DFT results

ring-opening reaction of cyclo[C(C)CCHC(CC)CHCH]* to adsorbed CCHC(CC)CHCHCC over Ru(0001) by r2SCAN+rVV10//rev-vdW-DF2 (remark: the same calculation in rev-vdW-DF2 missed its lab check) → E_a from the adsorbed reactant 1.14 eV
Si(111), with one CH3 on each top Si atom, recoil ejection of H from the surface, individual trajectory of hydrogen recoiling perpendicularly outward from the very top of the slab, initial kinetic energy 5.272 eV, 1 H–C bond to the surface, 0 K, 1.15 nm² cell by r2SCAN molecular dynamics → maximum attractive force on the departing H atom 3.91 eV/Å, height gained by the hydrogen atom at the force maximum 0.88 Å, off-normal flight angle at the point of H escape 58 °, in-plane kinetic energy of H on leaving the surface 0.16 eV, lattice kinetic energy as the departing H atom clears the slab 0.26 eV, largest slab-atom displacement at the moment the ejected H comes clear 0.65 Å